CuZn3Sn2 [Pmm2], ε_biax = +1.5% in the (100) plane; DFT-PBEsol; first-shell Cu bond distance (max.) 2.880 Å; ε_⊥ (normal to the (100) plane) -0.786 %
AgCuHgI4 [P222], +1.6% biaxial strain in the (100) plane; DFT-PBE; first-shell Cu bond distance (max.) 2.637 Å; ε_⊥ (normal to the (100) plane) -1.913 %
Cu2NiSn [Pm], under uniaxial strain of +1% in the [100] direction; DFT-PBEsol; first-shell Cu bond distance (max.) 2.892 Å; mean lateral strain ε_lat -0.345 %
AuCuIn [Cmcm], ε_biax = -2% in the (001) plane; DFT-PBE; first-shell Cu bond distance (max.) 2.870 Å; ε_⊥ (normal to the (001) plane) 2.156 %
Cu2AlGaO4 [Imm2], ε_biax = -1% in the (001) plane; DFT (r2SCAN); first-shell Cu bond distance (max.) 1.846 Å; ε_⊥ (normal to the (001) plane) 0.666 %
Co2AgCu [P2/m], ε_biax = +0.75% in the (001) plane; DFT-PBEsol; first-shell Cu bond distance (max.) 2.626 Å; ε_⊥ (normal to the (001) plane) -0.499 %
PdAu4Cu3Sn4 [C2/m], under uniaxial strain of -1.6% in the [010] direction; DFT-PBE; first-shell Cu bond distance (max.) 2.963 Å; mean lateral strain ε_lat 0.701 %
Cu5NiSn2 [Amm2], ε_biax = -2% in the (010) plane; DFT (r2SCAN); first-shell Cu bond distance (max.) 3.003 Å; ε_⊥ (normal to the (010) plane) 2.974 %